DFT results

Ti5VC5 (C2/m) | DFT (r2SCAN) | elastic constant C46: 2.7 GPa
Ti5ZnIn2 (I4/mmm) | DFT (r2SCAN) | nearest-neighbour spacing d(Ti–Ti): 2.86 Å | nearest-neighbour Ti–Zn distance: 2.86 Å | nearest-neighbour spacing d(In–In): 2.89 Å
La2Sc2As2O (I4/mmm) | DFT (r2SCAN) | magnitude of CQ(Sc): 21.9 MHz | Sc NQR frequency ν_NQR (highest line): 4.67 MHz | principal component of the electric field gradient at the arsenic site: 1.00 ×10²¹ V/m² | As-site field-gradient asymmetry parameter: 0.00 | magnitude of CQ(As): 7.55 MHz | As NQR frequency ν_NQR (highest line): 3.77 MHz
Ta7Fe6B8 (P6/m) | DFT (r2SCAN) | tantalum 5d occupation number per atom: 4.0 | occupied Ta 5d band center relative to the Fermi level: -3.52 eV | iron 3d occupation number per atom: 6.8 | occupied Fe 3d band center relative to the Fermi level: -2.35 eV | boron 2p occupation number per atom: 2.6 | occupied B 2p band center relative to the Fermi level: -4.80 eV
Na2Tm2B2TeO10 (P21/c) | DFT (r2SCAN) (remark: 4f levels left out) | energy above hull (E_hull): 0.0 meV/atom | D_calc: 5.79 g cm⁻³ | formation energy with SOC: -2.675 eV atom⁻¹
Y2Ag2USe6 (P-1) | r2SCAN+rVV10 | electron density-of-states effective mass: 2.1 m_e | effective density of states for electrons at T = 300 K: 7.7e+19 cm⁻³ | energy separation to the next conduction band of the same spin: 0.19 eV | energy separation to the opposite-spin conduction band minimum: 0.62 eV | hole effective mass: 5.3 m_e | hole density-of-states effective mass: 4.8 m_e
NaMn2Cl6 (C2/m) | r2SCAN+U | theoretical lowest direct bandgap: 0.23 eV
BaTi2F10 (C2/c) | DFT (r2SCAN) | theoretical lowest direct bandgap: 4.59 eV